Calculated properties

Q: What does HSE06 (relaxed in HSE06) give for N on O's site in amorphous InGaZnO4 of low density (4.75 g/cm³) (at an O site originally bonded to Ga at 1.83 Å, In at 2.10 Å, In at 2.21 Å) (remark: a learned potential made the glass; not checked against measurements, and a related check on crystals missed; the RPA puts such levels lower in energy; one site in one model)?
A: The (+1/−1) level's depth below the conduction band minimum is 1.14 eV.

Q: What does r²SCAN+rVV10//rev-vdW-DF2 give for the reaction step Ta(NH₂)Br₃(ad) → Ta(HBr)(NH)Br₂(ad) over ε-TaN(10-11) with nitrogen termination (remark: the same calculation in rev-vdW-DF2 missed its lab check; only an estimate, as no saddle converged)?
A: The activation energy (E_a) relative to the adsorbed reactant state is 1.94 eV.